When an In-on-Ga substitution in La₂Cu₂Ga in P4/mbm, #127 (1 out of 6) is calculated with PET-OMAD-S (machine-learned potential), the substitution energy is -0.13 eV.
We ran r2SCAN on a neutral Si-on-Ta antisite (site 2 of 2) in Ta2TiSi3C6 in P3m1 (36-atom cell, from the pure elements) and found that its formation energy is -0.21 eV.
We ran r2SCAN on WMo₂Cr in P4mm, #99 and found that its density of states within about 0.2 eV of the Fermi level is 0.516 states/eV per atom and its mean Fermi velocity is 4.188 10⁵ m/s.
We ran optB86b-vdW on a P-on-Se substitution in rocksalt SnSe (1 out of 16) and found that its computed gap between filled and empty levels is 0.000 eV.
We ran r2SCAN on the neutral Li interstitial in K₃NaP₂O₆F₂ in P3̄m1, #164 (calculated in a cell of 28 atoms) and found that its largest shift of a host atom is 1.349 Å.
When a neutral Al vacancy (site 3 of 4) in ScInAl2N4 in P3m1 (48-atom cell) is calculated with r2SCAN, the net spin moment of the cell is 2.999 μB and the largest spin moment on one atom is 0.618 μB.
We ran GW (G₀W₀@r²SCAN) on H₂HgNCl in Pmma, #51 and found that its computed widest gap near the Fermi level is 4.495 eV and its computed gap between filled and empty levels is 4.495 eV.
When a Pt-on-Au substitution in ZrAuAl₂ in P4/mmm, #123 (1 out of 8) is calculated with PBEsol, the density of states within about 0.4 eV of the Fermi level is 0.399 states/eV per atom.
When the AgAl₇(112̄0) surface in R3̄m, #166 (slab thickness = 4.3 Å) is calculated with HSEsol, the computed band gap is 0.00 eV.
We ran PBEsol on the Ru₃CoNiAl₅(1 1 0) surface in P4mm, #99 (slab thickness = 4.2 Å) and found that its work function is 4.77 eV.
When a two-dimensional (2D) nanosheet of ZrTeS₄ in P2/m, #10 (4-layer slab) is calculated with rVV10, the electron affinity is 5.09 eV.
We ran HSE12 on a Pd-on-Pt substitution in Mg₅Rh₄Pt in P4/mmm, #123 (1 out of 4) and found that its density of states within about 0.4 eV of the Fermi level is 0.295 states/eV per atom.